Calculated properties

Calculations on the 11 O atoms (those within 4 Å of the defect) at an O vacancy (charge 0; the missing O was bonded to 1 In and 3 Zn; nearest metals In at 1.4 Å, Zn at 1.7 Å, Zn at 2.1 Å, Zn at 2.4 Å and Ga at 3.7 Å) in InGaZnO4 quenched into the amorphous state at 270 K ps⁻¹ with r²SCAN (remark: not checked against measurements; a learned potential made the glass) yield a mean initial-state O 1s binding-energy shift (relative to the same atoms without the defect) of 0.28 eV.
With transition-state theory on r2SCAN+rVV10, we obtain for the reaction O-H* + MoCp2H2 → O-MoH(C5H5)2* + H2 (MoCp2H2 = bis(cyclopentadienyl)dihydridomolybdenum) on amorphous SiO2 film surface with an areal OH density of 4.1/nm² (cell footprint 1.45 nm², gas pressure set to 10 Pa) (remark: this method missed its lab check on sticking probabilities; a higher saddle may lie on the way; one patch of a glass that a learned potential made; the reference surface relaxed to a lower form; the slab has a lower form; the surface rearranged as it relaxed) a log10 of the reverse rate constant in s⁻¹ (250 °C) of -0.3 and a log10 of the reaction probability per collision (250 °C) of -6.9.
Calculations on the etch step *RuO + *O → RuO2(g) (the Ru is an adatom, and takes O from the terrace) on Ru(0001) whose terrace holds 4.0 O atoms per nm² (cell area 1.01 nm²) with r2SCAN+rVV10 (remark: not checked against measurements) yield an activation barrier of 0.46 eV and a reverse barrier (from the adsorbed products) of 0.31 eV.
With harmonic transition-state theory on RPBE//rev-vdW-DF2, we obtain for SiI2N(CH3)2* → N(CH3)2* + SiI2* on Si-terminated NbSi2(10-12) (remark: the surface itself rearranges) a log10 of the backward rate constant in s⁻¹ (300 °C, per site at unit coverages) of 6.8.